non-crystalline In-Zn oxide of metal composition In:Zn = 1:3, O atom (bonded to 1 In and 3 Zn; 2.97 Å from the defect) at an O vacancy holding one H (charge -1; as H on metal; the missing O was bonded to 1 In and 3 Zn; nearest metals In at 1.4 Å, Zn at 1.8 Å, Zn at 2.1 Å, Zn at 2.7 Å and Zn at 3.3 Å) by r²SCAN (remark: not checked against measurements; a learned potential made the glass; it may ionize in a larger cell; metals trap two of the electrons, and in HSE06 such forms are almost never as stable as charge +1; without the cell's charged background, about 0.2 eV higher per unit of positive charge; with the core hole its sign may differ) → O 1s binding energy shift in the initial-state approximation, relative to the O mean in the pristine film -0.14 eV, ΔE$_B$(O 1s, initial state) with respect to the same site in the defect-free cell -0.11 eV
amorphous In-Ga-Zn-O (In:Ga:Zn = 1:3:6), O atom (bonded to 2 Ga and 2 Zn; 2.62 Å from the defect) at an O vacancy (charge +2; the missing O was bonded to 1 Ga and 3 Zn; nearest metals Zn at 2.1 Å, Zn at 2.4 Å, Ga at 2.5 Å, Ga at 2.9 Å and Zn at 3.2 Å) by r²SCAN (remark: not checked against measurements; a learned potential made the glass; the structure isn't a minimum in HSE06; includes a lasting rearrangement of the glass; without the cell's charged background, about 0.2 eV higher per unit of positive charge; with the core hole its sign may differ) → O 1s binding energy shift in the initial-state approximation, relative to the O mean in the pristine film 0.51 eV, ΔE$_B$(O 1s, initial state) with respect to the same site in the defect-free cell -0.06 eV
low-density a-InGaZnO$_4$ model with ρ = 5.53 g·cm⁻³, O atom (bonded to 2 Ga and 1 Zn; 3.79 Å from the defect) at an O vacancy (charge +2; the missing O was bonded to 1 In, 1 Ga and 1 Zn; nearest metals Zn at 2.4 Å, In at 2.5 Å, Ga at 2.7 Å, Zn at 3.0 Å and In at 3.2 Å) by r²SCAN (remark: not checked against measurements; a learned potential made the glass; without the cell's charged background, about 0.2 eV higher per unit of positive charge; with the core hole its sign may differ) → O 1s binding energy shift in the initial-state approximation, relative to the O mean in the pristine film 0.14 eV, ΔE$_B$(O 1s, initial state) with respect to the same site in the defect-free cell -0.08 eV
amorphous In-Ga-Zn-O (In:Ga:Zn = 1:1:4), O atom (neighbours Zn at 1.99 Å (which has 3 O), Zn at 2.00 Å (4 O), Zn at 2.03 Å (4 O), In at 2.10 Å (5 O); 3.02 Å from the defect) at interstitial H (charge -1; as H on metal; nearest metals Zn at 1.7 Å, Zn at 1.7 Å, In at 2.8 Å, Ga at 3.0 Å and Zn at 3.4 Å) by r²SCAN (remark: not checked against measurements; a learned potential made the glass; usually not the lowest form at this charge; without the cell's charged background, about 0.2 eV higher per unit of positive charge; with the core hole its sign may differ) → O 1s binding energy shift in the initial-state approximation, relative to the O mean in the pristine film 0.14 eV, ΔE$_B$(O 1s, initial state) with respect to the same site in the defect-free cell 0.36 eV
amorphous In-Ga-Zn-O (In:Ga:Zn = 4:2:3), O atom (bonded to 1 In, 1 Ga and 1 Zn; 2.95 Å from the defect) at an O vacancy holding two H (charge +2; as one H on metal and a hydroxyl; the missing O was bonded to 3 In and 1 Zn; nearest metals In at 2.0 Å, Zn at 2.1 Å, In at 2.3 Å, In at 2.7 Å and Ga at 3.1 Å) by r²SCAN (remark: not checked against measurements; a learned potential made the glass; without the cell's charged background, about 0.2 eV higher per unit of positive charge; with the core hole its sign may differ) → O 1s binding energy shift in the initial-state approximation, relative to the O mean in the pristine film 0.05 eV, ΔE$_B$(O 1s, initial state) with respect to the same site in the defect-free cell -0.06 eV
amorphous In-Ga-Zn oxide (In:Ga:Zn = 3:1:2), O atom (bonded to 3 In and 1 Zn; 2.86 Å from the defect) at interstitial H (charge -1; as a hydroxyl; nearest metals Zn at 2.4 Å, Zn at 2.4 Å, In at 2.6 Å, In at 2.7 Å and In at 2.9 Å) by r²SCAN (remark: not checked against measurements; a learned potential made the glass; the structure isn't a minimum in HSE06; it may ionize in a larger cell; metals trap two of the electrons, and in HSE06 such forms are almost never as stable as charge +1; includes a lasting rearrangement of the glass; without the cell's charged background, about 0.2 eV higher per unit of positive charge; with the core hole its sign may differ) → O 1s binding energy shift in the initial-state approximation, relative to the O mean in the pristine film 0.07 eV, ΔE$_B$(O 1s, initial state) with respect to the same site in the defect-free cell -0.33 eV
amorphous In-Ga-Zn-O (In:Ga:Zn = 1:3:2), O atom (bonded to 2 Ga and 1 Zn; 2.59 Å from the defect) at an O vacancy holding one H (charge +1; as H on metal; the missing O was bonded to 1 In and 3 Ga; nearest metals Ga at 1.6 Å, Ga at 2.3 Å, In at 2.4 Å, Ga at 2.5 Å and Ga at 3.1 Å) by r²SCAN (remark: not checked against measurements; a learned potential made the glass; without the cell's charged background, about 0.2 eV higher per unit of positive charge; with the core hole its sign may differ) → O 1s binding energy shift in the initial-state approximation, relative to the O mean in the pristine film 0.09 eV, ΔE$_B$(O 1s, initial state) with respect to the same site in the defect-free cell 0.20 eV
non-crystalline In-Zn oxide of metal composition In:Zn = 1:1, O atom (bonded to 3 In and 1 Zn; 2.04 Å from the defect) at interstitial H (charge -1; as a hydroxyl; nearest metals In at 2.6 Å, In at 2.6 Å, Zn at 2.7 Å, In at 2.7 Å and Zn at 2.7 Å) by r²SCAN (remark: not checked against measurements; a learned potential made the glass; the structure isn't a minimum in HSE06; it may ionize in a larger cell; metals trap two of the electrons, and in HSE06 such forms are almost never as stable as charge +1; includes a lasting rearrangement of the glass; without the cell's charged background, about 0.2 eV higher per unit of positive charge; with the core hole its sign may differ) → O 1s binding energy shift in the initial-state approximation, relative to the O mean in the pristine film 0.23 eV, ΔE$_B$(O 1s, initial state) with respect to the same site in the defect-free cell -0.21 eV
amorphous In-Ga-Zn oxide (In:Ga:Zn = 4:1:1), O atom (bonded to 4 In; 2.58 Å from the defect) at interstitial H (charge -1; as H on metal; nearest metals In at 1.9 Å, In at 2.0 Å, Ga at 2.8 Å, In at 3.0 Å and In at 3.1 Å) by r²SCAN (remark: not checked against measurements; a learned potential made the glass; usually not the lowest form at this charge; without the cell's charged background, about 0.2 eV higher per unit of positive charge; with the core hole its sign may differ) → O 1s binding energy shift in the initial-state approximation, relative to the O mean in the pristine film 0.44 eV, ΔE$_B$(O 1s, initial state) with respect to the same site in the defect-free cell -0.24 eV
amorphous Ga-Zn oxide (Ga:Zn = 2:1), O atom (bonded to 3 Ga; 3.12 Å from the defect) at an O vacancy holding one H (charge +1; as H on metal; the missing O was bonded to 3 Ga; nearest metals Ga at 1.8 Å, Ga at 2.0 Å, Ga at 2.3 Å, Ga at 3.3 Å and Zn at 3.4 Å) by r²SCAN (remark: not checked against measurements; a learned potential made the glass; without the cell's charged background, about 0.2 eV higher per unit of positive charge; with the core hole its sign may differ) → O 1s binding energy shift in the initial-state approximation, relative to the O mean in the pristine film 0.57 eV, ΔE$_B$(O 1s, initial state) with respect to the same site in the defect-free cell 0.01 eV
amorphous In-Ga-Zn-O (In:Ga:Zn = 1:2:1), O atom (bonded to 1 In, 1 Ga and 1 Zn; 2.21 Å from the defect) at an O vacancy (charge +2; the missing O was bonded to 1 In and 2 Ga; nearest metals Ga at 2.0 Å, In at 2.4 Å, Ga at 2.6 Å, Zn at 2.6 Å and In at 3.2 Å) by r²SCAN (remark: not checked against measurements; a learned potential made the glass; includes a lasting rearrangement of the glass; without the cell's charged background, about 0.2 eV higher per unit of positive charge; with the core hole its sign may differ) → O 1s binding energy shift in the initial-state approximation, relative to the O mean in the pristine film 0.12 eV, ΔE$_B$(O 1s, initial state) with respect to the same site in the defect-free cell 0.41 eV
amorphous In-Ga-Zn oxide (In:Ga:Zn = 5:1:3), O atom (bonded to 1 In, 1 Ga and 2 Zn; 3.70 Å from the defect) at an O vacancy (charge 0; the missing O was bonded to 2 In and 2 Zn; nearest metals Zn at 1.7 Å, Zn at 1.8 Å, In at 2.4 Å, In at 2.7 Å and Zn at 2.7 Å) by r²SCAN (remark: not checked against measurements; a learned potential made the glass; with the core hole its sign may differ) → O 1s binding energy shift in the initial-state approximation, relative to the O mean in the pristine film 0.44 eV, ΔE$_B$(O 1s, initial state) with respect to the same site in the defect-free cell -0.06 eV
non-crystalline In-Ga oxide of metal composition In:Ga = 3:1, O atom (bonded to 3 In; to 4 In without the defect; 2.83 Å from the defect) at an O vacancy holding two H (charge +2; as one H on metal and a hydroxyl; the missing O was bonded to 1 In and 2 Ga; nearest metals In at 1.8 Å, Ga at 1.8 Å, Ga at 2.7 Å, Ga at 2.9 Å and Ga at 3.5 Å) by r²SCAN (remark: not checked against measurements; a learned potential made the glass; without the cell's charged background, about 0.2 eV higher per unit of positive charge; with the core hole its sign may differ) → O 1s binding energy shift in the initial-state approximation, relative to the O mean in the pristine film -0.45 eV, ΔE$_B$(O 1s, initial state) with respect to the same site in the defect-free cell -0.24 eV
amorphous In-Ga-Zn-O (In:Ga:Zn = 1:4:1), O atom (bonded to 3 Ga; 1.70 Å from the defect) at interstitial H (charge -1; as a hydroxyl; nearest metals Ga at 2.4 Å, In at 2.4 Å, Ga at 2.6 Å, Ga at 2.7 Å and Ga at 3.3 Å) by r²SCAN (remark: not checked against measurements; a learned potential made the glass; metals trap two of the electrons, and in HSE06 such forms are almost never as stable as charge +1; includes a lasting rearrangement of the glass; without the cell's charged background, about 0.2 eV higher per unit of positive charge; with the core hole its sign may differ) → O 1s binding energy shift in the initial-state approximation, relative to the O mean in the pristine film -0.18 eV, ΔE$_B$(O 1s, initial state) with respect to the same site in the defect-free cell 0.35 eV
amorphous In-Ga-Zn oxide (In:Ga:Zn = 1:1:2), O atom (bonded to 1 In, 1 Ga and 2 Zn; 3.83 Å from the defect) at interstitial H (charge +1; as a hydroxyl; nearest metals Zn at 2.3 Å, Ga at 2.4 Å, Ga at 2.7 Å, Zn at 2.9 Å and Zn at 3.1 Å) by r²SCAN (remark: not checked against measurements; a learned potential made the glass; includes a lasting rearrangement of the glass; without the cell's charged background, about 0.2 eV higher per unit of positive charge; with the core hole its sign may differ) → O 1s binding energy shift in the initial-state approximation, relative to the O mean in the pristine film -0.59 eV, ΔE$_B$(O 1s, initial state) with respect to the same site in the defect-free cell -0.07 eV
amorphous In2O3, O atom (bonded to 3 In; 3.48 Å from the defect) at interstitial H (charge +1; as a hydroxyl; nearest metals In at 2.6 Å, In at 2.6 Å, In at 2.8 Å, In at 2.8 Å and In at 3.5 Å) by r²SCAN (remark: not checked against measurements; a learned potential made the glass; without the cell's charged background, about 0.2 eV higher per unit of positive charge; with the core hole its sign may differ) → O 1s binding energy shift in the initial-state approximation, relative to the O mean in the pristine film -0.02 eV, ΔE$_B$(O 1s, initial state) with respect to the same site in the defect-free cell 0.08 eV